DFT results

At the DFT (PBE) level, a sheet of HfSTe shows a work function Φ of 4.93 eV.

According to DFT (PBE), a (001) film of CrO2 (chromium dioxide) (about 7 Å thick, with Se for the outermost O) has a work function Φ of 4.85 eV.

At the revPBE level, the (001) β-tin silicon surface (space group I4_1/amd) (4.6 Å film) shows a work function Φ of 3.66 eV. Experiment gives Si (Fd-3m) a work function of 4.82 eV (single crystal, (001) face, clean 2x1 reconstructed surface, UPS).

According to DFT (LDA), the (010) surface of Pd7Se2 (space group P21/c) (5.3 Å film) has a work function Φ of 4.98 eV.

At the DFT (LDA) level, a (001) film of In (indium) (about 9 Å thick) shows a work function Φ of 4.23 eV.

According to DFT (PBEsol), neutral antisite selenium on the gallium sublattice (Se_Ga) in a sheet of GaSe (gallium selenide) (36-atom cell) (remark: doubtful) has a work function Φ of 4.96 eV.

According to AM05, a (001) film of ordered PtGe0.5Si0.5 (about 7 Å thick (on the ordered crystal's own axes), with Pb for the outermost Ge) has a work function Φ of 4.18 eV.

At the RPBE level, the (010) PtCuAl surface (space group Ima2) (9.8 Å film) shows a work function Φ of 4.34 eV.

According to DFT (r2SCAN), the (110) L10 NiCu surface (7.0 Å film) has a work function Φ of 4.83 eV.

At the PW91 level, the (101) surface plane of SrFe2As2 (Sr-122) (space group I4/mmm) (7.4 Å film) (remark: doubtful) shows a work function Φ of 3.42 eV.

At the DFT (LDA) level, the (010) ordered Ta0.5Nb0.5P surface (space group Imm2) (10.0 Å film) shows a work function Φ of 4.90 eV.

At the DFT (PBEsol) level, the (110) TiGeSi surface (space group C2/c) (7.6 Å film) shows a work function Φ of 3.45 eV.

At the optB86b-vdW level, a (001) film of Ta2NbGe6 (about 14 Å thick ({0001} on the underlying hexagonal axes), with Ti for the outermost Ta) shows a work function Φ of 4.33 eV.

At the DFT (LDA) level, the (001) surface of Ni3Sn4 (space group C2/m) (5.0 Å film) shows a work function Φ of 4.44 eV.

According to DFT (PBE), the (010) NbMo5 surface (space group Cmmm) (4.5 Å film) has a work function Φ of 4.54 eV.

At the r2SCAN+D3(BJ) level, a sheet of TaMoS4 (space group C2/m) (1 layer) shows a work function Φ of 6.09 eV.

At the DFT (PBE) level, the (110) ScTaGe4 surface (space group F222) (8.9 Å film) shows a work function Φ of 3.85 eV.

According to DFT (PBEsol), the (100) Hf2Ta3 surface (space group C2/m) (6.9 Å film) has a work function Φ of 3.34 eV.

According to rev-vdW-DF2, a sheet of GeSb2Te4 (space group R3m) (2 layers) (remark: doubtful) has a work function Φ of 4.40 eV.

At the DFT (PBE) level, a sheet of ReSTe (space group R3m) (3 layers) (remark: doubtful) shows a work function Φ of 4.59 eV.

According to PBE+D3, the (110) KTl2Bi surface (space group Fm-3m) (8.6 Å film) has a work function Φ of 3.06 eV.

According to DFT (PBE), a sheet of HfSnS2Se2 (remark: doubtful) has a work function Φ of 5.89 eV.

At the DFT (r2SCAN) level, the (001) rock salt aluminum arsenide surface (space group Fm-3m) (13.1 Å film) shows a work function Φ of 4.83 eV.

According to DFT (PBEsol), the (100) TiNbSi4 surface (space group Pmma) (7.1 Å film) has a work function Φ of 4.52 eV.